Calculated properties

We ran PBEsol ΔSCF on r2SCAN+rVV10 geometries on a surface Hf atom (bonded to 6 O, and to Cl of the adsorbate; 1.5 Å below the adsorbate-free surface's top heavy atom; one of 2 alike) beside reacted SiMeCl3 (split into CH3Cl2Si (on Hf and O) and Cl (on Hf)) on HfO2(-111) (monoclinic, hydroxylated, 2.3 terminal OH nm⁻² + 2.3 bridging OH nm⁻²) (coverage 0.76 × 10¹⁴ cm⁻²) (remark: its lab check passed, but had no case like this; its calibration, in a metal, may not carry over; other products may be lower; less sure for a transition metal in a compound) and found that its Hf 4f7/2 core-level binding energy (CLBE, from the surface's pre-adsorption vacuum level, aligned to one measured peak) is 21.05 eV.